First-principles data

C5H4AgN5O4 (space group P21/c)
functional: r²SCAN+rVV10
Ag-site V<sub>zz</sub>: -18.2 ×10²¹ V/m²
EFG asymmetry (Ag): 0.26

BaZnIn<sub>3</sub> (space group I-4m2)
functional: r2SCAN meta-GGA
average volume of barium atoms by Bader partitioning: 29.3 Å^3
average volume of zinc atoms by Bader partitioning: 23.0 Å^3
average volume of indium atoms by Bader partitioning: 29.3 Å^3

SmRu<sub>4</sub>B<sub>4</sub> (space group I4<sub>1</sub>/acd)
functional: r2SCAN meta-GGA
B–B nearest-neighbor distance: 1.81 Å
distance between the nearest ruthenium and boron atoms: 2.13 Å
distance between the nearest samarium and ruthenium atoms: 2.93 Å

LuCuW2O8 (space group P2/c)
functional: r²SCAN shifted to the HSE06 gap
static refractive index n(0): 2.44
clamped-ion dielectric permittivity ε(∞): 5.96
refractive index at 589 nm: 2.80
birefringence in the long-wavelength limit: 0.330
double refraction for 589 nm light: 0.553
photon energy at which the direct absorption coefficient reaches 1 μm⁻¹: 2.30 eV

SrGeP<sub>2</sub> (space group C2/c)
functional: r2SCAN meta-GGA
mean atoms-in-molecules (AIM) charge on Sr: 1.48 e
mean atoms-in-molecules (AIM) charge on Ge: 0.73 e
mean atoms-in-molecules (AIM) charge on P: -1.10 e

ZrRhGe (space group P-62m)
functional: r2SCAN meta-GGA
zirconium 4d density of states at the Fermi energy per eV per zirconium atom: 0.90
rhodium 4d density of states at the Fermi energy per eV per rhodium atom: 0.76
germanium 4s density of states at the Fermi energy per eV per germanium atom: 0.032
germanium 4p density of states at the Fermi energy per eV per germanium atom: 0.22

AlWReO<sub>8</sub> (space group P3m1)
functional: r²SCAN+rVV10
convex hull distance ΔE<sub>hull</sub>: 24 meV/atom
E<sub>coh</sub>: 6.18 eV/atom
volumetric mass density: 5.57 g/cm3
DFT+SOC formation energy: -2.264 eV/atom

BaTi<sub>2</sub>(P<sub>2</sub>O<sub>7</sub>)<sub>2</sub> (space group C2/c)
functional: r²SCAN+U
saturation magnetisation μ_0M_s: 0.085 T

Li2ZnGeBr6 (space group P1)
functional: r2SCAN meta-GGA
r²SCAN bandgap excluding SOC: 3.43 eV

MgPd<sub>2</sub>Al<sub>2</sub> (space group P4/mbm)
functional: r2SCAN meta-GGA
formation enthalpy: -0.74 eV/atom

Cs<sub>2</sub>NaGdI<sub>6</sub> (space group Fm-3m)
functional: r²SCAN+rVV10
magnitude of the Gd spin magnetic moment with spin-orbit coupling: 6.97 Bohr magnetons
spin contribution to the total magnetic moment with SOC: 6.98 μB per formula unit

FePt<sub>9</sub>Zn<sub>2</sub> (space group P4/mmm)
functional: r2SCAN meta-GGA
distance between the nearest iron and platinum atoms: 2.73 Å
Pt–Pt nearest-neighbor distance: 2.73 Å
distance between the nearest platinum and zinc atoms: 2.74 Å